1. Sr3AgF7 (Cmcm): r2SCAN mean phonon frequency (Ag) 80 cm-1, mean phonon frequency (Sr) 143 cm-1, mean phonon frequency (F) 237 cm-1
2. AgWSbO$_{6}$ (P$\bar{3}$1c, No. 163): r2SCAN mean phonon frequency (Ag) 74 cm-1, mean phonon frequency (W) 168 cm-1, mean phonon frequency (Sb) 220 cm-1, mean phonon frequency (O) 458 cm-1
3. NiGa(BO$_{3}$)$_{2}$ (P$\bar{1}$, No. 2): r2SCAN+U mean phonon frequency (Ni) 293 cm-1, mean phonon frequency (Ga) 217 cm-1, mean phonon frequency (B) 882 cm-1, mean phonon frequency (O) 543 cm-1
4. MgTiIr$_{2}$ (Fm$\bar{3}$m, No. 225): r2SCAN mean phonon frequency 216 cm-1, Debye temperature of the mean phonon frequency 415 K, widest phonon gap 59 cm-1, zero point energy 40.2 meV/atom, isochoric specific heat at 298 K 0.197 J/(g K)
5. Ba$_{3}$Pt$_{2}$O$_{9}$ (R$\bar{3}$c, No. 167): r2SCAN mean phonon frequency (Ba) 90 cm-1, mean phonon frequency (Pt) 187 cm-1, mean phonon frequency (O) 379 cm-1
6. CuAlTiS4 (Imma): r2SCAN mean phonon frequency 234 cm-1, Debye temperature of the mean phonon frequency 448 K, widest phonon gap 0 cm-1, zero point energy 43.4 meV/atom, isochoric specific heat at 298 K 0.581 J/(g K)
7. Ag₆CrSiO₈ (I4₁/amd): r2SCAN mean phonon frequency (Ag) 98 cm-1, mean phonon frequency (Cr) 427 cm-1, mean phonon frequency (Si) 538 cm-1, mean phonon frequency (O) 434 cm-1
8. Ba$_{2}$Zn$_{2}$AsPO (Cm, No. 8): r2SCAN mean phonon frequency (Ba) 87 cm-1, mean phonon frequency (Zn) 145 cm-1, mean phonon frequency (As) 148 cm-1, mean phonon frequency (P) 233 cm-1, mean phonon frequency (O) 279 cm-1
9. Na(H$_{3}$PO$_{4}$)(HSO$_{4}$) (P2$_{1}$, No. 4): r2SCAN+rVV10 mean phonon frequency (Na) 178 cm-1, mean phonon frequency (H) 1580 cm-1, mean phonon frequency (P) 628 cm-1, mean phonon frequency (S) 680 cm-1, mean phonon frequency (O) 506 cm-1
10. Cu$_{2}$NiSiS$_{4}$ (Fmm2, No. 42): r2SCAN mean phonon frequency 241 cm-1, Debye temperature of the mean phonon frequency 462 K, widest phonon gap 97 cm-1, zero point energy 44.8 meV/atom, isochoric specific heat at 298 K 0.510 J/(g K)
11. BaYMn2O5 (P4/nmm): r2SCAN+U mean phonon frequency (Ba) 96 cm-1, mean phonon frequency (Y) 162 cm-1, mean phonon frequency (Mn) 263 cm-1, mean phonon frequency (O) 356 cm-1
12. Cs$_{2}$KIrO$_{6}$ (Fm$\bar{3}$m, No. 225): r2SCAN mean phonon frequency (Cs) 62 cm-1, mean phonon frequency (K) 152 cm-1, mean phonon frequency (Ir) 199 cm-1, mean phonon frequency (O) 401 cm-1
13. ScGeMoO6 (P42nm): r2SCAN+U mean phonon frequency (Sc) 281 cm-1, mean phonon frequency (Ge) 260 cm-1, mean phonon frequency (Mo) 255 cm-1, mean phonon frequency (O) 466 cm-1
14. La2MgNi2 (P4/mbm): r2SCAN mean phonon frequency (La) 84 cm-1, mean phonon frequency (Mg) 186 cm-1, mean phonon frequency (Ni) 89 cm-1
15. Na$_{3}$MoO$_{3}$F$_{3}$ (R3, No. 146): r2SCAN mean phonon frequency (Na) 199 cm-1, mean phonon frequency (Mo) 290 cm-1, mean phonon frequency (O) 446 cm-1, mean phonon frequency (F) 283 cm-1
16. Mg2NiF6 (P42/mnm): r2SCAN+U mean phonon frequency (Mg) 349 cm-1, mean phonon frequency (Ni) 238 cm-1, mean phonon frequency (F) 316 cm-1
17. Cs2VO(P2O7) (Pnma): r2SCAN+U mean phonon frequency (Cs) 56 cm-1, mean phonon frequency (V) 361 cm-1, mean phonon frequency (P) 634 cm-1, mean phonon frequency (O) 488 cm-1
18. SrAl$_{2}$(P$_{2}$O$_{7}$)$_{2}$ (P$\bar{1}$, No. 2): r2SCAN mean phonon frequency (Sr) 112 cm-1, mean phonon frequency (Al) 414 cm-1, mean phonon frequency (P) 661 cm-1, mean phonon frequency (O) 550 cm-1
19. Mg$_{6}$CrS$_{8}$ (Fm$\bar{3}$m, No. 225): r2SCAN mean phonon frequency (Mg) 215 cm-1, mean phonon frequency (Cr) 133 cm-1, mean phonon frequency (S) 227 cm-1
20. Ga$_{2}$AlN$_{3}$ (Imm2, No. 44): r2SCAN mean phonon frequency (Ga) 243 cm-1, mean phonon frequency (Al) 437 cm-1, mean phonon frequency (N) 608 cm-1
21. Ba$_{2}$SnSb$_{2}$ (Cmc2$_{1}$, No. 36): r2SCAN+rVV10 mean phonon frequency 89 cm-1, Debye temperature of the mean phonon frequency 170 K, widest phonon gap 11 cm-1, zero point energy 16.5 meV/atom, isochoric specific heat at 298 K 0.192 J/(g K)
22. SnB$_{4}$S$_{7}$ (Pmn2$_{1}$, No. 31): r2SCAN mean phonon frequency (Sn) 87 cm-1, mean phonon frequency (B) 590 cm-1, mean phonon frequency (S) 309 cm-1
23. SrNiC$_{2}$ (Amm2, No. 38): r2SCAN mean phonon frequency 389 cm-1, Debye temperature of the mean phonon frequency 747 K, widest phonon gap 923 cm-1, zero point energy 72.4 meV/atom, isochoric specific heat at 298 K 0.448 J/(g K)
24. BaB$_{2}$Se$_{6}$ (Cmce, No. 64): r2SCAN mean phonon frequency (Ba) 54 cm-1, mean phonon frequency (B) 571 cm-1, mean phonon frequency (Se) 149 cm-1
25. gamma-manganese tetraphosphide: r2SCAN mean phonon frequency (Mn) 308 cm-1, mean phonon frequency (P) 352 cm-1
26. Fe$_{2}$Co$_{3}$ (I4/mmm, No. 139): r2SCAN mean phonon frequency (Fe) 237 cm-1, mean phonon frequency (Co) 225 cm-1
27. BaAg$_{2}$SnSe$_{4}$ (I222, No. 23): r2SCAN+rVV10 mean phonon frequency (Ag) 74 cm-1, mean phonon frequency (Ba) 75 cm-1, mean phonon frequency (Sn) 145 cm-1, mean phonon frequency (Se) 132 cm-1
28. Gd2NBr3 (P-1): r2SCAN+rVV10 mean phonon frequency (Gd) 122 cm-1, mean phonon frequency (N) 486 cm-1, mean phonon frequency (Br) 106 cm-1
29. Rb$_{2}$LiGaF$_{6}$ (R$\bar{3}$m, No. 166): r2SCAN mean phonon frequency (Rb) 95 cm-1, mean phonon frequency (Li) 303 cm-1, mean phonon frequency (Ga) 258 cm-1, mean phonon frequency (F) 276 cm-1
30. Ti$_{6}$Al$_{2}$C (Fm$\bar{3}$m, No. 225): r2SCAN mean phonon frequency (Ti) 194 cm-1, mean phonon frequency (Al) 254 cm-1, mean phonon frequency (C) 540 cm-1
31. TaNiP (Pnma, No. 62): r2SCAN mean phonon frequency (Ta) 136 cm-1, mean phonon frequency (Ni) 195 cm-1, mean phonon frequency (P) 348 cm-1
32. KPrTe$_{4}$ (P4/nbm, No. 125): r2SCAN+rVV10 mean phonon frequency (K) 106 cm-1, mean phonon frequency (Pr) 106 cm-1, mean phonon frequency (Te) 94 cm-1